Computed values

TASK gives ZrPtSn [F-43m] a computed band gap of 1.3 eV.
DFT-HSE06 gives Be7C2N2 [Fd-3m] a formation energy of -0.6 eV per atom.
r²SCAN+rVV10 gives BiCoSe [P2_13] a shear modulus of 73 GPa and a Young's modulus of 179 GPa.
DFT-r2SCAN predicts that YMo(BO3)2 [R-3] (temperature: 300) has a share of the heat-carrying phonons' scattering that is by four-phonon collisions at 300 K by the Boltzmann equation in r2SCAN of 5.2 %, a free path beyond which half of the heat is carried at 300 K by the Boltzmann equation in r2SCAN of 48.3 nm and a ratio of the lattice thermal conductivity to the linear expansion at 300 K in r2SCAN of 4.04 MW/m.
DFT-r2SCAN predicts that Ra3TeO6 [P2_1/c] has a volume of 18 Å³ per atom.
DFT-r2SCAN predicts that the (120) surface of ZnCoS2 [Pmc21] has a surface energy of 0.6 J/m².
DFT-r2SCAN predicts that the (0001) surface of hexagonal Mn5Si3 [P63/mcm] has a work function of 3.5 eV.
r²SCAN+rVV10 gives CuSeS [P2_13] a volume of 17 Å³ per atom.
DFT-r2SCAN predicts that the (310) facet of zircon-type scandium orthoarsenate has a surface energy of 0.9 J/m².
r²SCAN+rVV10 predicts that GeCl3 [R-3c] has a density of 3.19 g/cm³, an energy above competing phases of 253 meV/atom, a cohesive energy of 2.81 eV/atom and a states at Fermi level of 0.46 per eV per atom.
the Boltzmann equation for a metal (on r²SCAN's electron-phonon coupling, with PBEsol's spin-orbit correction) predicts that TiBi4 [P4/mcc] has a mean free path of electrons at 300 K in r2SCAN, with any correction for spin-orbit coupling of 2.4 nm, a phonon-limited resistivity at 300 K in r2SCAN, with any correction for spin-orbit coupling of 120.69 μΩ cm, a resistivity at 300 K of a square wire 8 nm wide in r2SCAN, with any correction for spin-orbit coupling of 76.3 μΩ cm, a Drude lifetime of the electrons at 300 K in r2SCAN, with any correction for spin-orbit coupling of 4.7 fs, a ratio of the highest to the lowest resistivity by direction of 2.90 and a phonon-limited resistivity at 300 K along the best direction of 67.95 μΩ cm.
DFT-r2SCAN gives Re4Al3 [I4/mmm] a shear modulus of 92 GPa and a Young's modulus of 244 GPa.
r²SCAN+rVV10 predicts that PbPtO2 [Pccm] has a bulk modulus of 109 GPa.
DFT-HSE06 predicts that delafossite LuAgO2 has a computed band gap of 3.5 eV.
DFT-HSE06 gives NaCoGe2O6 [P-31m] a computed band gap of 5.1 eV.
r²SCAN+rVV10 predicts that In4C6Te5 [P3m1] has a formation energy of -0.2 eV per atom.
HSE06 with spin-orbit coupling predicts that alpha-germanium(II) telluride has a share of the conduction edge's spins on one axis in HSE06 of 87 %, a spin splitting at the conduction edge in HSE06 of 44 meV, a band gap with spin-orbit coupling in HSE06 of 0.61 eV, a spin splitting at the valence edge in HSE06 of 190 meV, a linear coefficient of the conduction edge's spin splitting in HSE06 of 1.12 eV Å and an overall share of the conduction edge's spins on one axis in HSE06 of 48 %. Measurements on it find an optical gap of 0.8 eV (crystalline, approximate absorption edge, probably Burstein-shifted above the true gap).
DFT-r2SCAN gives Pd3Ga [I4/mmm] a volume of 15 Å³ per atom.
r²SCAN+D4 predicts that ordered GeSe0.5S0.5 [P2_1/m] has a density of 4.71 g/cm³ and an energy above competing phases of 23 meV/atom.
Boltzmann equation in r²SCAN+U gives AgCu3O2 [Ibam] (temperature: 300) a mean lattice thermal conductivity at 300 K by the Boltzmann equation in r2SCAN+U of 1.64 W/(m K), a lattice thermal conductivity in its worst direction at 300 K by the Boltzmann equation in r2SCAN+U of 1.56 W/(m K), a ratio of the best direction's lattice thermal conductivity to the worst's at 300 K by the Boltzmann equation in r2SCAN+U of 1.08, a mean width of the phonons, as a share of their frequency, at 300 K by the Boltzmann equation in r2SCAN+U of 5.91 % and a share of the lattice thermal conductivity that is tunnelling between modes at 300 K by the Boltzmann equation in r2SCAN+U of 19.36 %.
r²SCAN+rVV10 gives the (110) facet of ZrSn2Se4 [Pbam] an ionization potential of 4.8 eV.
r²SCAN+rVV10 gives Fe2VSe3 [P2_1/m] a volume of 20 Å³ per atom.
DFT-r2SCAN gives V15F32 [P-1] (remark: the magnetic order is undecided) a net magnetic moment of 0.9 μB per atom.
DFT-r2SCAN predicts that pyrochlore Pt2In2O7 (temperature: 300) has a lattice thermal conductivity in its best direction at 300 K by the Boltzmann equation in r2SCAN of 15.23 W/(m K), a mean lattice thermal conductivity with one isotope of each element at 300 K by the Boltzmann equation in r2SCAN of 15.27 W/(m K), a share of the heat-carrying phonons' scattering that is by four-phonon collisions at 300 K by the Boltzmann equation in r2SCAN of 7.0 %, a free path beyond which half of the heat is carried at 300 K by the Boltzmann equation in r2SCAN of 126.7 nm, a lattice thermal conductivity along a at 300 K by the Boltzmann equation in r2SCAN of 15.23 W/(m K) and a lattice thermal conductivity along b at 300 K by the Boltzmann equation in r2SCAN of 15.23 W/(m K).
r²SCAN+rVV10 gives ordered Na0.5Li0.5SnBr1.5Cl1.5 [R3] a computed band gap of 3.5 eV.
a learned potential, Reuss's bound at 300 K, on a structure that the potential relaxed and DFT didn't gives CaOs6Si4 [P-6m2] a Reuss bulk modulus at 300 K by a learned potential of 230.1 GPa.
DFT-HSE06 predicts that LaCuZnSb2 [P3m1] (remark: without spin-orbit coupling) has a computed band gap of 0.1 eV.
r²SCAN+rVV10, from the Fermi surface predicts that Bi2O3F [Amm2] has a mean plasma frequency of 2.40 eV.
r²SCAN+rVV10 gives Ba6HfTe4S6 [P-3] a density of 5.26 g/cm³, an energy above competing phases of 65 meV/atom and a cohesive energy of 4.82 eV/atom.
DFT-r2SCAN gives the (001) surface of Y2Sc2Te3Se2S2 [P2/m] a surface energy of 0.3 J/m².
DFT-r2SCAN gives Ra3AlN3 [P63/m] (temperature: 300) (remark: without scattering by electrons) a lattice thermal conductivity in its best direction at 300 K by the Boltzmann equation in r2SCAN of 3.40 W/(m K), a mean lattice thermal conductivity with one isotope of each element at 300 K by the Boltzmann equation in r2SCAN of 2.12 W/(m K), a lattice thermal conductivity along a at 300 K by the Boltzmann equation in r2SCAN of 1.47 W/(m K), a lattice thermal conductivity along b at 300 K by the Boltzmann equation in r2SCAN of 1.47 W/(m K) and a lattice thermal conductivity along c at 300 K by the Boltzmann equation in r2SCAN of 3.40 W/(m K).
DFT-r2SCAN predicts that NaBaNb2O5N [Cm] has a volume of 13 Å³ per atom.